At the DFT-r2SCAN level, an O vacancy in amorphous InGaZnO4 of low density (5.53 g/cm³) (168-atom sample no. 8) (remark: a learned potential made the glass; not checked against measurements) shows a long-range migration barrier from the deepest site (charge +2) of 1.28 eV.
According to HSE06 on r²SCAN+rVV10 geometries, ZrO2 (Pca2₁) doped with Si at 6.25% of the cation sublattice (clamped to the polar phase's (001) plane at -3% biaxial strain, in its own lowest orientation, one quasi-random Zr30Si2O64 cell) (remark: not checked against measurements) has an energy relative to the polar Pca21 film of -37.5 meV per formula unit.
According to rev-vdW-DF2, Rh(CO) adsorbed on the Rh(111) surface precovered with 9.9 × 10^14 AlCl/cm² (1.01 nm² cell) (remark: the surface itself rearranges; the layer rearranges into a higher form than its reference, and a lower one may exist) has a shortest bond from adsorbate Rh to surface Rh of 2.66 Å, a Rh-C bond length within the adsorbate of 1.87 Å and a C-O bond length within the adsorbate of 1.15 Å.
At the DFT-r2SCAN level, an O atom (bonded to 3 Ga; 3.70 Å from the defect) at interstitial H (charge -1; as a hydroxyl; nearest metals Ga at 2.5 Å, Zn at 2.5 Å, Ga at 2.6 Å, In at 3.0 Å and Zn at 3.4 Å) in a-InGaZnO (In:Ga:Zn = 1:3:2) (remark: not checked against measurements; a learned potential made the glass; metals trap two of the electrons, and in HSE06 such forms are almost never as stable as charge +1; without the cell's charged background, about 0.2 eV higher per unit of positive charge; with the core hole its sign may differ) shows an initial-state O 1s binding-energy shift (relative to its element's mean in the defect-free film) of 0.61 eV and an initial-state O 1s binding-energy shift (relative to the same atom without the defect) of -0.15 eV.
According to PBEsol on HSE06 geometries, interstitial Mn in diamond cubic Si (space group Fd-3m) (charge 0, spin 3/2, about C3v symmetry, nucleus: Mn with 10 Si at 2.42 to 2.79 Å, part of the defect and with the most spin) (remark: transition-metal guests' couplings missed their lab check; the orbital term is left out, and may be large) has an isotropic ⁵⁵Mn hyperfine coupling a of -97.0 MHz and an axial ⁵⁵Mn hyperfine coupling b (A∥ = a + 2b) of 10.7 MHz.
According to BEEF-vdW + harmonic transition-state theory on rescaled rev-vdW-DF2 geometries and vibrations, inward diffusion of H at the ferromagnetic Co(0001) surface (2.1 H atoms/nm², from its most stable site up to 2.15 Å deep to that 2.15 to 4.3 Å deep, no tunneling) has a log10 of the rate constant in s⁻¹ (200 °C) of 7.2, a log10 of the rate constant in s⁻¹ (300 °C) of 8.2 and a log10 of the rate constant in s⁻¹ (400 °C) of 9.0.
At the optB88-vdW//rev-vdW-DF2 level, cyclo[CH(SiI)CHCHCHCH]* → Cp(ads) + SiI* on the Ni/Si-terminated (111) surface of NiSi (remark: the same calculation in rev-vdW-DF2 missed its lab check; the barrier may be too low, as DFT didn't follow the whole path) shows an activation barrier from the adsorbed reactant of 0.50 eV.
According to a collision-limit estimate on ωB97M-V//PBE0-D3(BJ), the gas-phase reaction InCl3(thf) → InCl3 + THF (thf: tetrahydrofuran) (remark: not checked against measurements) has a log10 of an upper bound on the high-pressure rate constant in s⁻¹ (200 °C) of 5.5, a log10 of an upper bound on the high-pressure rate constant in s⁻¹ (300 °C) of 7.7 and a log10 of an upper bound on the high-pressure rate constant in s⁻¹ (400 °C) of 9.2.
At the ωB97X-D3(BJ) level, the gas-phase oxidative addition Mo(CH2CHCH2)Cp(CO) + SiH2Cl2 → Mo(CH2CHCH2)(SiH2Cl)CpCl(CO) shows a Hirshfeld charge on the Mo in the first reactant of 0.43 e, a Si-Cl distance (reacting bond in the second reactant) of 2.04 Å, a Si-Cl Mayer bond order (reacting bond in the second reactant) of 1.18 and a Hirshfeld charge on the Si in the second reactant of 0.35 e.
At the transition-state theory on HSE06-D3(BJ)//r²SCAN+rVV10 level, the etch step (*O)Si(CH3)3 + FNO(g) → (*O)SiF(CH3)2 + CH3(NO)(g) (FNO replacing CH3) on SiO2(101) (α-cristobalite) with a trimethylsilyl (TMS) coverage of 2.4 nm⁻², bound through O, and an OH coverage of 2.4 nm⁻² (1.63 nm² cell) (remark: r2SCAN+rVV10 missed its lab check on barriers; a lower path may exist) shows a log10 of the rate of crossing the barrier in s⁻¹ (from the gas at 1 Torr, per free site, 25 °C) of -24.3, a log10 of the rate of crossing the barrier in s⁻¹ (from the gas at 1 Torr, per free site, 250 °C) of -13.7, a log10 of the rate of crossing the barrier in s⁻¹ (from the gas at 1 Torr, per free site, 600 °C) of -7.8 and a log10 of the rate constant of crossing the barrier in s⁻¹ (from the adsorbed state, 25 °C) of -15.4.
At the r²SCAN-D4//ωB97X-D3(BJ) level, the SiBr2I + I⁺ + 2e⁻ channel in the electron ionization of gas-phase SiBr2I2 (remark: not checked against measurements) shows a thermochemical threshold energy at 0 K of 13.15 eV.
According to CCSD(T)//ωB97X-D3(BJ), the gas-phase dissociative electron attachment e⁻ + GaCl2(OH) → GaCl2⁻ + OH (remark: not checked against measurements) has a thermochemical threshold energy at 0 K of 1.25 eV.
At the RPBE level, the Co–vacancy pair moving on the Cu sublattice in cubic copper (space group Fm-3m) (path: the lowest for long-range travel) (remark: a rival form or path lies close; the same calculation in PBEsol missed its lab check) shows a lowest principal value of the saddle's elastic dipole less the ground state's orientation average (positive if it expands the crystal) of -0.3 eV, a middle principal value of the saddle's elastic dipole less the ground state's orientation average (positive if it expands the crystal) of 0.3 eV and a highest principal value of the saddle's elastic dipole less the ground state's orientation average (positive if it expands the crystal) of 5.9 eV.
At the r²SCAN+rVV10 level, Ru(0001) + 4.0 N/nm² (adsorbed on the bare surface) (0.76 nm² cell) shows a mean Bader charge before the modification (surface Ru bonded to 1 N of the added atoms) of -0.06 e, a mean Bader charge after the modification (surface Ru bonded to 1 N of the added atoms) of 0.25 e, a mean length of the intact back bonds to Ru before the modification (surface Ru bonded to 1 N of the added atoms) of 2.656 Å and a mean length of the intact back bonds to Ru after the modification (surface Ru bonded to 1 N of the added atoms) of 2.673 Å.
According to DFT-r2SCAN, tetragonal TiGeSb (space group P4/nmm) (r2SCAN structure) has a mean Fermi velocity of 5.67 ×10⁵ m/s.
According to rev-vdW-DF2//r²SCAN+rVV10, the reaction Si(nPr)(OMe)3 → Si(nPr)(OMe)2* + OMe* (Si(nPr)(OMe)3 = trimethoxy(propyl)silane) on bare Pt(111) surface (1.07 nm² cell) (remark: r2SCAN+rVV10 missed its lab check on barriers; its electronic state is in doubt) has an activation barrier (from the adsorbed state) of 0.76 eV and a transition-state energy (relative to the separated reactants) of -0.32 eV.
According to harmonic transition-state theory on optB88-vdW//rev-vdW-DF2, MoCl4(ad) → MoCl3(ad) + Cl(ad) on β-Mo2N(001) (Mo/N-terminated) (remark: the same calculation in rev-vdW-DF2 missed its lab check on barriers; it probably has a faster way to split) has a log10 of the forward rate constant in s⁻¹ (200 °C) of 5.7, a log10 of the forward rate constant in s⁻¹ (300 °C) of 6.9, a log10 of the forward rate constant in s⁻¹ (400 °C) of 7.8, a log10 of the backward rate constant in s⁻¹ (300 °C, per site at unit coverages) of 8.8 and a log10 of the reaction probability per collision from the gas (300 °C) of 0.0.
At the DD-RSH-CAM level, the Y(Ti) defect in tetragonal BTO (space group P4mm) (remark: the perfect host is probably unstable at 0 K) shows a distance from the Y atom to its nearest neighbour, O (charge 0) of 2.18 Å, a displacement of the Y atom from the lattice site (charge 0) of 0.09 Å, a distance from the Y atom to its nearest neighbour, O (charge -1) of 2.17 Å and a displacement of the Y atom from the lattice site (charge -1) of 0.10 Å.
At the ωB97M-V//ωB97X-D3(BJ) level, the reaction MoO2Br2⁺(g) → MoOBr2(g) + O⁺(g) (remark: not checked against measurements) shows a dissociation energy at 0 K of 8.52 eV.
According to B3LYP-D4/C-PCM, the first transition state in the aqueous oxidation of the Si-Si bond of SiF-Si under the dimer of a nine-atom cage cut from Si(100) and capped with H (a cluster model of silicon) by H2O2 (3 further explicit waters, etchant at 1 mol/L, multistep oxidation; at this point: Si-O forms and H transfer) has a Si-Si distance (bond to the leaving group) of 2.362 Å, a magnitude of the imaginary frequency of 200 cm-1, a Si-O distance (forming bond) of 1.932 Å and an angle between the forming bond and the bond to the leaving group of 92 degrees.
According to ωB97M-V//r²SCAN+rVV10, the reaction Si-H* + aniline → Si-NHPh* + H2 on β-Si3N4(0001) (surface groups per nm²: 6.0 Si-H, 6.0 NH) (1.50 nm² cell) (remark: r2SCAN+rVV10 missed its lab check on barriers) has an activation barrier (from the adsorbed state) of 2.51 eV and a transition-state energy (relative to the separated reactants) of 1.80 eV.
According to r²SCAN-D4//ωB97X-D3(BJ), the gas-phase ion-pair formation e⁻ + B(CH2SiMe3)Cl2 → BCl2⁻ + CH2SiMe3⁺ (rearranged) + e⁻ (remark: not checked against measurements) has a thermochemical threshold energy at 0 K of 9.77 eV.
According to transition-state theory on rev-vdW-DF2//r²SCAN+rVV10 (no better than guessing on published processes), the initial uptake of HfCl4 after the inhibitor ethanol (100 Pa; a layer with a one-molecule gap in each cell wherever it stays) on pair of bare Co(0001) and, as its reference, amorphous SiO2 with 4.1 OH/nm² (precursor at 10 Pa) (remark: this method missed its lab check on sticking probabilities; first steps on ideal surfaces, not a film's selectivity; one patch of a glass that a learned potential made; the limits are for a further step that takes 1 s or no time; the slab has a lower form; this approach missed its lab check on selectivity; uptake on Co(0001) is rough) has a lower limit of log10 of the uptake rate on Co(0001) over that on SiO2 (150 °C) of -6.9, a lower limit of log10 of the uptake rate on Co(0001) over that on SiO2 (350 °C) of -5.6, a upper limit of log10 of the uptake rate on Co(0001) over that on SiO2 (150 °C) of -5.8 and a upper limit of log10 of the uptake rate on Co(0001) over that on SiO2 (350 °C) of -3.9.
At the TASK on r²SCAN geometries level, heavily doped InGaZnO4 (R3m) in which 1.4×10²¹ aluminum atoms per cm³ replace 11.1% of the gallium atoms (crystal with Ga and Zn in separate layers, periodic array of neutral dopants, at the undoped r2SCAN lattice, no spin-orbit coupling) (remark: not checked against measurements) shows a shift of the valence band edge on doping (aligned at the host's cores) of -0.004 eV, a spectral weight kept by the valence band edge of 99 %, a share of the valence band edge on Al of 0.1 %, a shift of the conduction band edge on doping (aligned at the host's cores) of 0.059 eV, a spectral weight kept by the conduction band edge of 100 % and a share of the conduction band edge on Al of 0.8 %.
At the DFT (LDA) level, Hf0.5Zr0.5O2 (Pca2₁) doped with Si at 6.25% of the cation sublattice (stress-free, one quasi-random Hf15Zr15Si2O64 cell, uniform polarization reversal through the tetragonal structure) (remark: the same calculation in r2SCAN+rVV10 missed its lab check; the tetragonal structure is distorted; real films switch at far lower fields) shows an intrinsic coercive field from the path's steepest slope (forward) of 24.2 MV/cm and an intrinsic coercive field from the path's steepest slope (backward) of 10.0 MV/cm.
According to DFT (LDA), P42/nmc-phase HfO2 whose cation sites are 12.5% In and whose O sites are 3.12% vacant, the vacancies compensating the dopant (stress-free, one quasi-random Hf28In4O62 cell) (remark: the same calculation in r2SCAN+rVV10 missed its lab check; the tetragonal cell is distorted, and is tetragonal only on average; the cell is held, and may deform if free) has a mean static permittivity (at fixed strain) of 29.3, a lowest principal static permittivity (at fixed strain) of 22.2, a middle principal static permittivity (at fixed strain) of 32.1 and a highest principal static permittivity (at fixed strain) of 33.5.
At the DFT-r2SCAN level, an O atom (bonded to 4 In at 2.10 to 2.35 Å) in amorphous In-Ga-Zn oxide (In:Ga:Zn = 10:1:1) (defect-free, quenched sample 3) (remark: such values missed their lab check; a learned potential made the glass) shows a quadrupole coupling C_Q of ¹⁷O of -2.42 MHz and a field-gradient asymmetry η of 0.87.
According to r²SCAN-D4/SMD//B3LYP-D4, the aqueous reaction SiF(GeH3)3 + H2O2 → SiF(GeH3)2(OGeH3) + H2O (undissociated molecules at 1 mol/L in pure water, no explicit solvent) (remark: checked against only a few measurements) has a Gibbs energy of reaction at 25 °C of -438.0 kJ/mol.
At the non-spin-polarized r²SCAN+rVV10//rev-vdW-DF2 in VASP level, the step in which adsorbed CHCHCHCCHO and adsorbed O react to give adsorbed CCHCHCCHO and adsorbed OH on Ir(111) (remark: the same calculation in rev-vdW-DF2 missed its lab check; these minima needn't be the lowest) shows a forward barrier from the local minimum just before the transition state of 1.264 eV and a reverse barrier from the local minimum just after the transition state of 1.026 eV.
According to DFT-r2SCAN, an O atom (bonded to 2 In and 1 Ga at 1.84 to 2.22 Å) in amorphous In-Ga-Zn oxide (In:Ga:Zn = 2:2:1) (defect-free, quenched sample 3) (remark: such values missed their lab check; a learned potential made the glass) has a quadrupole coupling C_Q of ¹⁷O of 5.52 MHz and a field-gradient asymmetry η of 0.85.
At the DFT-r2SCAN level, an O vacancy with added 2 F near the interface of Al2O3 on Al0.25Ga0.75N(0001) (1.1 Å into the amorphous Al2O3 from interface 2, the N face, (000-1), of Al0.25Ga0.75N against Al2O3) (remark: one site in one model; a nearby site is lower; a lower state of another sort isn't counted; a lower structure may be missing; not checked against measurements) shows a binding energy (positive if bound) relative to 2 separate atoms of interstitial F 5.2 Å into the amorphous Al2O3 (Fermi level at the VBM of Al0.25Ga0.75N) of 3.55 eV.
At the ωB97M-V//PBE0-D3(BJ) level, the gas-phase reaction ZrBr(NMe2)3 → ZrBr(NMe2)2 + NMe2 (remark: not checked against measurements) shows a bond dissociation enthalpy at 298 K of 378.3 kJ/mol, a Gibbs energy of reaction at 298 K and 1 bar of 319 kJ/mol, a Gibbs energy of reaction at 500 K and 1 bar of 278 kJ/mol and a Gibbs energy of reaction at 700 K and 1 bar of 237 kJ/mol.